Fe3BaCsF12 (#15); r2SCAN+U; mean Bader effective charge QB of Cs 0.95 e; mean Bader effective charge QB of Ba 1.77 e; mean Bader effective charge QB of Fe 2.15 e; mean Bader effective charge QB of F -0.76 e
Ba2CuZrSe5 (Cmc21); r2SCAN+rVV10; bare plasma frequency ωpl 1.51 eV; √⟨v_F²⟩ 2.34 ×10⁵ m/s; bulk resistivity × electron mean free path 52.6 ×10⁻¹⁶ Ω m²; minimum plasma energy ħω_p 0.65 eV; ħω_p (max) 2.19 eV; resistivity–mean free path product along the best axis 26.8 ×10⁻¹⁶ Ω m²
HgBa2Sb2 (#36); r2SCAN+rVV10; hole effective mass along the a axis 0.17 m₀; effective hole mass parallel to b 0.50 m₀; c-axis hole effective mass 0.87 m₀
PbPt(SO4)2 (C2/m); DFT-r2SCAN; mean Bader effective charge QB of Pb 1.61 e; mean Bader effective charge QB of Pt 1.05 e; mean Bader effective charge QB of S 4.03 e; mean Bader effective charge QB of O -1.34 e